optB88-vdW//r²SCAN+rVV10 predicts that the reaction Hf(NMe2)4 → HfC8H24N4(H)* (in which the surface's O-H bond parts, with what it took from the surface in brackets; Hf(NMe2)4 = tetrakis(dimethylamido)hafnium) at a full inhibitor layer of (dimethylamino)dimethyl(3,3,3-trifluoropropyl)silane (bound by SiMe2(C2H4CF3)(NMe2) + H* → SiC5H10F3* + C2H7N; 1.7 per nm²), less one molecule per cell, on a-HfO$_{2}$ with a surface OH coverage of 6.7 per nm² (1.19 nm² supercell) (remark: not checked against measurements; a product has no bond to the surface, and might desorb; one patch of a glass that a learned potential made) has a reaction energy (from the separated reactants to the adsorbed products) of -1.53 eV.

rev-vdW-DF2//r²SCAN+rVV10 predicts that the reaction TiI4 → TiI3* + I* at a full inhibitor layer of aniline (bound by aniline → C6H6N* + ½ H2; 1.9 per nm²), less one molecule per cell, on Ru(0001) (clean surface) (1.57 nm² supercell) (remark: not checked against measurements; other bonds change too) has a reaction energy (from the separated reactants to the adsorbed products) of -5.20 eV.

r²SCAN+rVV10 predicts that the reaction Mo(MeCp)(CO)2(NO) → Mo(MeCp)(CO)(NO)* + CO (Mo(MeCp)(CO)2(NO) = dicarbonyl(methylcyclopentadienyl)(nitrosyl)molybdenum) at a full inhibitor layer of (dimethylamino)trimethylsilane (bound by SiMe3(NMe2) + H* → SiC3H9* + C2H7N; 2.8 per nm²), less one molecule per cell, on amorphous SiO2 with 4.1 OH per nm² (1.45 nm² cell) (remark: not checked against measurements; one patch of a glass that a learned potential made; the slab has a lower form) has a reaction energy (from the separated reactants to the adsorbed products) of 0.93 eV and a reaction energy (from the separated reactants to the separated products) of 1.11 eV.

r²SCAN+rVV10 gives the reaction Mo(CO)6 → Mo(CO)5* + CO* at a full inhibitor layer of pyrrole (bound by pyrrole → C4H4N* + ½ H2; 3.9 per nm²) on pristine (100) surface of TiN (1.78 nm² supercell) (remark: not checked against measurements; the inhibitors move aside, over an unknown barrier) a reaction energy (from the separated reactants to the adsorbed products) of 0.23 eV.